Task: estimate the r2SCAN result for Sn incorporated on the Zn sublattice (Sn_Zn) in zinc-blende ZnS (charge +2, atom: S with 1 Sn at 2.42 Å and 3 Zn at 2.44 Å, 2.4 Å from the defect).
Answer: Bader charge of S (ground state) -0.87 e and change in the Bader charge of S (from the perfect crystal) 0.07 e

Task: estimate the r2SCAN result for the vacancy–S complex (V_O–S_O) in baddeleyite-type HfO₂ (charge -2, on the O site with 3 Hf at 2.04 to 2.14 Å, atom: S with 4 Hf at 2.39 to 2.50 Å and 6 O at 2.54 to 3.04 Å, part of the defect).
Answer: Bader charge of S (ground state) -1.34 e